Simulation summary

compound  symmetry  case  functional  remark  result
Mo  Im-3m  randomly placed Sn atoms on Mo sites, 6.0 for every 100 atomic sites of the perfect crystal  GGA-PBEsol  -  root-mean-square displacement of atoms from their ideal lattice positions 0.06 Å; largest principal strain against the perfect crystal at equal volume, in any cell, uncertain by up to 2 points 0.2 %
aqueous-phase HO2⁻ oxidation of the Si-H bond, with SiH2(NH2)-H as a cluster model of hydrogen-rich nitride or polysilazane  -  3 extra explicit H2O, [etchant] = 1 M, multistep oxidation pathway  ωB97M-V/C-PCM//B3LYP-D4  this method missed its lab check  free energy of the pre-reaction complex with respect to the isolated reactants at 25 °C 16.6 kJ/mol; ΔG for forming the first intermediate, an adduct, from the separate reactants at 25 °C 10.5 kJ/mol; ΔG(separated reactants → TS2) at 25 °C (H transfer) 19.9 kJ/mol; G(INT2, adduct) − G(separated reactants) at 25 °C -17.2 kJ/mol; G(TS3, Si-O forming) − G(separated reactants) at 25 °C 27.3 kJ/mol; G_rel of the 3rd intermediate (adduct, T = 25 °C, zero at isolated reactants) -10.8 kJ/mol
monoclinic ZrO2  -  O-site C, O site with 3 Zr ligands, mean bond length 2.09 Å, net spin moment 1 μB when the charge is +3 and 2 μB when it is +2  HSE  it has rearranged away from the named sites; one charge is never the lowest (negative U); the spin is unsure; the carrier changes its orbital on the way; one vibration describes it poorly; from an extrapolated curve; such barriers missed their lab check, and real ones can be far lower  Marcus barrier for electron capture in charge state +3 0.03 eV
wurtzite AlN  -  Al-site B paired with Al-site Zr, charge -1, spin 1, about Cs symmetry, nucleus: Zr with 5 N at 2.13 to 2.60 Å, part of the defect and with the most spin  HSE  hardly checked against measurements for such a metal; sensitive to the k-mesh; much of the isotropic part may be the PAW potential's error; the isotropic part is numerically unsure by about 3 MHz; the orbital term is left out, and may be large; the isotropic part lacks core polarization  isotropic hyperfine parameter a for zirconium-91 4.64 MHz
Sc-doped wurtzite ZnO with Sc on 12.5% of cation sites and charge-compensating vacancies on 6.25% of cation sites  -  unstressed, one Zn39Sc6O48 SQS, uniform polarity inversion across the flat-layer hexagonal state  LDA  -  spontaneous polarization Ps (half the switched charge along c) 71.4 μC cm⁻²
reaction C2H4* → 2 CH2* on Al/Cu-terminated η2-CuAl(001) (axes b < c < a)  -  -  RPBE//rev-vdW-DF2  not checked against measurements  reaction energy for separately adsorbed reactants and products 0.40 eV
Ir_3 supported on non-terminated Si(100) with a p(2×2) buckled-dimer structure  -  energetically lowest form found, including reactive binding to the surface  rev-vdW-DF2  the same calculation in r2SCAN+rVV10 missed its lab check; an atom lies within the surface; the lowest form lies wholly beneath the top layer; it reacts with the surface, and a lower structure may well be missing  Eb/n relative to isolated adatoms (positive = attractive) 0.30 eV; E_form per atom (vs. bulk metal) -0.04 eV
ordered Hf0.5Zr0.5O2  Cmmm  Mn at an interstitial site  DD-RSH-CAM  a lower state may be missing; less sure for a partly filled d or f shell; a charge may not be stable; this method missed its lab check  (-3/-1) thermodynamic transition level above the valence band edge 6.34 eV; (-3/-1) thermodynamic transition level below the conduction band edge 0.18 eV
amorphous ternary oxide containing indium and zinc in a mole ratio of 1 to 5  -  Zn atom (bonded to 4 O; 3.69 Å from the defect) at interstitial H (charge -1; as H on metal; nearest metals Zn at 1.7 Å, Zn at 1.7 Å, Zn at 2.9 Å, Zn at 3.1 Å and Zn at 3.2 Å)  r²SCAN  such values missed their lab check; a learned potential made the glass; usually not the lowest form at this charge; the sign means little, as η is near 1  ⁶⁷Zn NQCC (C_Q) 16.1 MHz; quadrupole asymmetry parameter η 0.98
NbSi2  P6222  C40 structure, (0001)[01-10] shear, all other stress components relaxed  r²SCAN  -  volume strain εV under 19.7% applied shear strain 0.9 %; volume strain εV under 20.4% applied shear strain 1.0 %; volume strain εV under 21% applied shear strain 1.1 %; volume strain εV under 21.4% applied shear strain 1.2 %; volume strain εV under 21.9% applied shear strain 1.2 %; volume strain εV under 22.8% applied shear strain 1.5 %
amorphous In-Ga-Zn oxide (In:Ga:Zn = 2:1:3)  -  Zn atom (bonded to 4 O; 3.69 Å from the defect) at interstitial H (charge -1; as H on metal; nearest metals In at 1.9 Å, In at 2.5 Å, In at 2.5 Å, Zn at 2.5 Å and Ga at 2.7 Å)  HSE06 on r²SCAN geometries  such values missed their lab check; a learned potential made the glass; usually not the lowest form at this charge; the sign means little, as η is near 1  ⁶⁷Zn NQCC (C_Q) -23.0 MHz
bixbyite In2O3  -  Al at an interstitial site, charge state +3  HSE06 (partly with r²SCAN force constants) + T-matrix  not checked against measurements; the defect's scattering is probably a little low; a charged defect's resonance can depend on the cell's size  frequency of the lowest phonon-scattering resonance, sharp or broad, determined from scattering phase shifts 2.0 THz
GaN(0001), with three F for every four top Ga atoms  -  recoil ejection of F from the surface, kick along the outward normal to the F atom, which has 2 F-Ga bonds to the surface and lies 0.50 Å below the highest atom, 1.05 nm² cell at 0 K, one trajectory after a recoil of 6.17 eV  r²SCAN molecular dynamics  -  ΔPE at 6.99 fs 0.95 eV; ΔPE at 14.96 fs 2.48 eV; ΔPE at 22.93 fs 3.56 eV; ΔPE at 34.74 fs 4.48 eV; ΔPE at 49.34 fs 4.85 eV
interstitial H near the a-La2O3/a-SiO2 interface  -  a-La2O3 side, 1.6 Å from interface 2, nearest neighbors 1 La and 1 O (q = +1), 3 La (q = -1)  TASK  one site in one model; the same calculation in HSE06 missed its lab check  thermodynamic transition level ε(+1/-1) relative to the valence band maximum of amorphous La2O3 2.62 eV
reaction Rh(MeCp)(chd)* → Rh(chd)* + (MeCp)* on Rh(111) precovered with 1.3 (MeCp) per nm²  -  1.57 nm² cell, chd: 1,3-cyclohexadiene  harmonic transition-state theory on rev-vdW-DF2  this method missed its lab check on clean surfaces' barriers; any barrier to entering the layer is left out; the saddle is mainly another motion than the bond's breaking; may be too fast, as any rise to the separated fragments isn't counted  common logarithm of the reaction probability per surface collision from the gas phase at 300 °C, layer blocking not included -1.3
third transition state in the aqueous cleavage of the Si-O bond of Si(OH)2F-OH by HF with H3PO4  -  3 further explicit waters, etchant at 1 mol/L, its parts already together, associative path; at this point: Si-O breaks  ωB97M-V/SMD//B3LYP-D4  -  Wiberg bond order (WBO) of the silicon–oxygen bond to the leaving group 0.27; IAO atomic charge at the Si centre 2.00 e; net atomic charge of the leaving O from IAO population analysis -0.72 e
reaction SiH2I2* → SiH2I* + I* on Ru/Si-terminated CsCl-type RuSi(110) precovered with 14.4 Si per nm²  -  simulation cell of 0.97 nm² in the surface plane  harmonic transition-state theory on rev-vdW-DF2  this method missed its lab check on clean surfaces' barriers; the surface itself rearranges  log10 of the backward rate constant in site⁻¹ s⁻¹ at 300 °C and unit coverages 1.1
gaseous Mn(CF3)(CO)5  -  name: pentacarbonyl(trifluoromethyl)manganese  binary-encounter-Bethe (BEB) theory on Hartree-Fock orbitals with an ωB97M-V threshold  not checked against measurements; its ionization threshold is unsure  electron-impact ionization rate constant (Maxwellian EEDF, Te = 2 eV) 2e-16 m³/s; electron-impact ionization rate constant (Maxwellian EEDF, Te = 3 eV) 1.6e-15 m³/s; electron-impact ionization rate constant (Maxwellian EEDF, Te = 5 eV) 1.2e-14 m³/s; electron-impact ionization rate constant (Maxwellian EEDF, Te = 10 eV) 8.5e-14 m³/s
interstitial K near the Si4O5N2/Si(001) interface  -  0.3 Å into the Si from interface 2, bonded to 1 H + 2 N + 6 O at charge +1, bonded to 1 H + 2 N + 2 O + 2 Si at charge -1  HSE  one site in one model; one charge is only metastable; includes a wider rearrangement of the stack; its depth differs with its charge; this method missed its lab check  ε(+1/0) − E_VBM, Si 3.19 eV; EC − Et (+1/0, Si) -2.07 eV; thermodynamic transition level ε(+1/0) relative to the valence band maximum of amorphous Si4O5N2 5.41 eV; thermodynamic transition level (+1/0), energy below the conduction band minimum of amorphous Si4O5N2 0.60 eV; ε(+1/-1) − E_VBM, Si 2.14 eV; EC − Et (+1/-1, Si) -1.02 eV
α-cristobalite SiO2(101) slab with 4.9 single Si–OH groups per square nanometer of surface  -  reaction O-SiH2(NHtBu)* + MeOH → O-SiH2(OMe)* + tBuNH2 (co-reactant's ligand exchange; following O-H* + SiH2(NHtBu)2 → O-SiH2(NHtBu)* + tBuNH2; the grafted Si is bonded to one O of the surface), periodic cell with a 1.63 nm² cross section  HSE06-D3(BJ)//r²SCAN+rVV10 with a ωB97M-V cluster correction  not checked against measurements; the by-product is still bonded  energy change on going from infinitely separated reactants to surface-bound products, before any desorb -0.32 eV; desorption energy E_des of the gaseous product 0.19 eV
thermal ALD of CoAl on Al/Co-terminated CoAl(110) from Co(EtCp)2, then Al(N(CH3)2)3, then H2  -  doses: 10 Pa for 2 s then 100 Pa for 10 s then 100 Pa for 10 s, with 5 s purges  a mean-field microkinetic model on rev-vdW-DF2 (worse than guessing on published processes)  this model missed its lab check; the model has no sink for the precursor's carbon, so any that stays limits growth; the cycles deposit an excess of the co-reactant's metal, with solid Al4C3 favoured  net GPC (Co, 400 °C) 0.066 atoms/nm²
bare Si0.5Ge0.5(100) slab with surface dimers buckled in a p(2 × 2) pattern  -  Cl atom (bonded to Si; Cl-Si 2.11 Å; one of 4 alike) of intact adsorbed Si2Cl6, areal coverage of 0.82 per square nanometer  PBEsol ΔSCF on r²SCAN+rVV10 geometries  its lab check passed, but had no case like this; one random arrangement of the alloy; at best metastable, as a reacted form is lower  Cl 2p3/2 core ionization energy (relative to the vacuum level of the surface with no adsorbate, calibrated using one experimental peak) 203.94 eV
fluorinated (-111) surface of monoclinic HfO2, carrying 18.3 F per nm², after 4.6 exchanges per nm², each of an O for 2 F  -  one impact of a neutral 50 eV Ar atom, incidence: normal, impact parameters: 0.85 Å (F, 2.1 Å deep) and 1.61 Å (Hf, 2.9 Å deep), slab temperature: 0 K, depth origin: topmost host atom, positive downward  r²SCAN molecular dynamics  one trajectory, not a mean  projectile dNN (t = 0.8 fs) 3.56 Å; projectile dNN (t = 5 fs) 3.39 Å; projectile dNN (t = 9.2 fs) 3.05 Å; projectile dNN (t = 13.4 fs) 2.63 Å; projectile dNN (t = 17.6 fs) 2.22 Å; projectile dNN (t = 21.9 fs) 1.69 Å
amorphous HfO2 between TaN(001) electrodes with 4.8 more O per nm²  -  Ta atom (bonded to 1 H at 1.88 Å, 1 O at 2.06 Å and 5 N at 2.11 to 2.40 Å; bonded to the added H; 0.4 Å outside the electrode's outer plane) at H on O's site (1.9 Å into the amorphous HfO2 from the electrode's outer plane) in a stack  r²SCAN ΔSCF  atoms' shifts narrowly missed their lab check; one small model of the interface; the stack has a lower, rebuilt form; includes a wider rearrangement of the stack; atoms move off their sites  Ta 4f binding energy relative to gas-phase TaF5 (solid referenced to the Fermi level, gas to the vacuum level) -11.22 eV; Ta 4f binding energy shift with respect to the average peak position within the electrode without the defect 0.63 eV
vacant Si site near the interface of Al2O3 on 4H-SiC(0001)  -  4.0 Å deep in 4H-SiC from interface 2, Al2O3 on the (000-1) C face, 4-fold C-coordinated site  HISS  one site in one model; the defect moves or rebonds away from this site; includes a wider rearrangement of the stack; involves a charge that breaks a bond of the interface's own; not converged with the cell's size; the same calculation in HSE06 missed its lab check  +2/-2 CTL referenced to the 4H-SiC VBM 1.46 eV; -2/-3 CTL referenced to the 4H-SiC VBM 2.64 eV
acid hydrolysis of the Si-H bond of SiH(GeH3)2-H (a cluster model of SiGe) with H3O⁺ in aqueous solution  -  microsolvated by 3 additional H2O, c(etchant) = 1 mol/L, direct path without an adduct  r²SCAN-D4/SMD//B3LYP-D4  this method missed its lab check; probably too high, as the hydronium must stay beside the bond  largest free energy barrier at 25 °C measured from the reactants or any preceding minimum 124.5 kJ/mol; log10 of the reaction rate per bond in 1/s from the Eyring equation at 25 °C with 1 M etchant -9.0
Ti2N  P42/mnm  Ti-site Bi, chemical-potential range limited by precipitation of the pure elements or by vacancies forming spontaneously, without other compounds as competing phases  RPBE on r²SCAN geometries  not checked against measurements  Bi impurity formation energy in the Ti-rich limit, referenced to bulk Bi 5.27 eV; Bi impurity formation energy in the N-rich limit, referenced to bulk Bi 3.49 eV
otherwise clean Ge(001)-2×1  -  reaction I* + H* → HI(g) (recombinative desorption) at the two atoms of one dimer (Ge-I and Ge-H), 2.56 nm² cell  RPBE//r²SCAN+rVV10  r2SCAN+rVV10 missed its lab check on barriers; a lower path may exist; no saddle was found  ΔE‡ 1.51 eV
rutile SnO2  P42/mnm  Rh on Sn's site, charge 0, spin 1/2, about D2h symmetry  PBEsol on HSE06 geometries  -  integrated spin density summed over all O sites 0.42 electrons; integrated spin density summed over all Rh sites 0.59 electrons; integrated spin density summed over all Sn sites -0.01 electrons
α-SnO  P4/nmm  Sn-site Na paired with an O monovacancy, charge +1, atom: Na with 3 O at 2.27 to 2.31 Å, part of the defect  r²SCAN ΔSCF  such values missed their lab check, which had only other elements  Na 1s core-level shift with respect to Na_Sn in the -1 charge state 0.76 eV; initial-state term of ΔEB(Na 1s) (reference: Na on the Sn site, defect charge -1) 0.87 eV; final-state screening term in ΔEB(Na 1s) relative to Na_Sn(q = -1) -0.11 eV
Li solute at the Σ3 (111)[1-10] STGB in fcc Cu  -  0.66 nm² per solute atom  r²SCAN  only its sign was checked against measurements  Rice-Wang strengthening energy per solute atom (positive = strengthening, negative = embrittling), solute left at its as-cleaved site -0.37 eV; change in ideal work of separation per area, solute remaining where cleavage leaves it -0.09 J/m^2
bare CoSi2(111), ending in a Si-Co-Si trilayer  -  ordered monolayer of the amine C8H19N (R-NH2 → RNH2*, R = octyl)  optB88-vdW on rev-vdW-DF2 geometries  not checked against measurements; a small difference, which magnifies errors; at one density or more, not every molecule is bonded to the surface  ΔE_rxn per additional molecule for a coverage change from 3.28 to 4.10 nm⁻² (exothermic if negative) -1.4 eV; ΔE_rxn per additional molecule for a coverage change from 4.10 to 5.47 nm⁻² (exothermic if negative) 0.1 eV